With r2SCAN meta-GGA, we obtain for the magnesium tin oxide MgSnO$_{3}$ in P2$_{1}$/m, #11 a static k value of 7.7. As measured, MgSnO3 (phase not stated) has a static permittivity of 33 (ceramic, 293 K, at 1 MHz).
Calculations on Mg$_{2}$CaNAs in P4/mmm, #123 with DFT (PBEsol) yield an isotropic shear modulus μ (Hill approximation) of 65.87 GPa, an isotropic Young's modulus in the Voigt–Reuss–Hill (VRH) scheme of 155.0 GPa, a c$_{11}$ of 166.8 GPa, a c$_{12}$ of 57.79 GPa, a c$_{13}$ of 27.04 GPa and a c$_{33}$ of 164.7 GPa.
With r2SCAN meta-GGA, we obtain for the titanium vanadium tantalum carbide TiV$_{2}$TaC$_{4}$ in R3m, #160 a DOS within ~0.2 eV of E$_{F}$ of 0.420 states/eV per atom.
With r2SCAN meta-GGA, we obtain for NbMo intermetallic in Imma, #74 a DOS within ~0.2 eV of E$_{F}$ of 0.568 states/eV per atom, an average v$_{F}$ of 6.797 10⁵ m/s, an isotropic shear modulus μ (Hill approximation) of 80.67 GPa, an isotropic Young's modulus in the Voigt–Reuss–Hill (VRH) scheme of 216.0 GPa, a ΔE relative to the CsCl-type structure of 6.57 meV per atom and a Poisson's ratio from the Hill-averaged bulk and shear moduli of 0.339.
With DFT (PBEsol), we obtain for Ga$_{2}$SrSe$_{2}$Te$_{2}$ in Cccm, #66 a bulk modulus B of 30 GPa.
Calculations on GeSi$_{5}$ in Imm2, #44 (-1.5% uniaxial strain along [010]) with DFT (PBEsol) yield a wavenumber of the lowest-lying optical phonon at the Brillouin zone centre (negative if imaginary) of 109.9 cm^-1.
With BLYP, we obtain for Ba2ZrTiSe6 in Fm-3m an atomic volume of 29.2 Å³/atom.
Calculations on the hafnium gallium carbide Hf$_{2}$GaC in R$\bar{3}$m, #166 with HSE06 hybrid DFT yield a DOS within ~0.2 eV of E$_{F}$ of 0.230 states/eV per atom and an average v$_{F}$ of 6.624 10⁵ m/s.
With PET-OMat-S (machine-learned potential), we obtain for the zirconium titanium nickel silicide ZrTiNiSi$_{3}$ in Amm2, #38 (remark: without LO-TO splitting) a highest Γ-point phonon frequency of 395 cm^-1.
With DFT (PBEsol), we obtain for the platinum nickel aluminum germanide Pt$_{2}$Ni$_{4}$Al$_{3}$Ge$_{3}$ in I4/mmm, #139 an atomic volume of 12.9 Å³/atom.
With SOGGA, we obtain for the lithium strontium phosphide LiSrP in R$\bar{3}$m, #166 an atomic volume of 26.0 Å³/atom.
Calculations on the cesium cobalt fluoride Cs$_{2}$CoF$_{6}$ in Fm$\bar{3}$m, #225 with r2SCAN meta-GGA (remark: doubtful: the run may have ended in a false, metastable or unconverged electronic or spin state) yield a magnetic moment per atom of 0.56 Bohr magnetons per atom.
With PET-OMat-S+D3(BJ) (machine-learned potential), we obtain for Mg$_{2}$Cl$_{3}$Br in Pmm2, #25 an isotropic shear modulus μ (Hill approximation) of 7.48 GPa, an isotropic Young's modulus in the Voigt–Reuss–Hill (VRH) scheme of 19.31 GPa and a Poisson's ratio from the Hill-averaged bulk and shear moduli of 0.291.
With PET-OMat-S (machine-learned potential), we obtain for the indium aluminum sulfide InAlS$_{3}$ in R3c, #161 (-4.5% uniaxial strain along [0001]) an atomic volume of 19.5 Å³/atom.
With Stillinger-Weber (force field), we obtain for Cd2Zn4Se3Te3 in P3m1 a bulk modulus B of 59 GPa.
Calculations on the lanthanum aluminum silicide La$_{2}$Al$_{3}$Si in Pmm2, #25 with HSE06 hybrid DFT (remark: doubtful) yield a DOS within ~0.2 eV of E$_{F}$ of 0.327 states/eV per atom.
With DFT (PBEsol), we obtain for LaAuSO2 in P21 (-1.2% biaxial strain in the (001) plane) a calculated lowest direct bandgap of 1.430 eV.
With HSE06 hybrid DFT, we obtain for SrCaAg$_{3}$In intermetallic in Cm, #8 an atomic volume of 26.0 Å³/atom.
Calculations on TiNb2Mo in F-43m with DFT-LDA yield an atomic volume of 16.0 Å³/atom.
With r2SCAN+D3(BJ), we obtain for Bi4Se4ICl3 in Cm an atomic volume of 31.4 Å³/atom.
With r2SCAN meta-GGA, we obtain for D019 GaFe$_{3}$ in P6$_{3}$/mmc, #194 (+1.6% uniaxial strain along [0001], other dimensions held) (remark: without LO-TO splitting) a highest Γ-point phonon frequency of 291 cm^-1.
Calculations on MgYZn$_{4}$ intermetallic in P6/mmm, #191 with DFT (PBEsol) yield a calculated band gap of 0.00 eV.
Calculations on the strontium nickel ruthenium germanide SrNiRuGe$_{2}$ in I$\bar{4}$m2, #119 (-1.5% biaxial strain in the (001) plane) with DFT (PBEsol) yield a DOS within ~0.2 eV of E$_{F}$ of 0.356 states/eV per atom, a strain energy of 4.464 meV per atom and an average in-plane normal stress (+ tensile, − compressive) of -2.647 GPa.
Calculations on TaCu$_{3}$ intermetallic in Pm$\bar{3}$m, #221 with r2SCAN meta-GGA yield an atomic volume of 13.5 Å³/atom.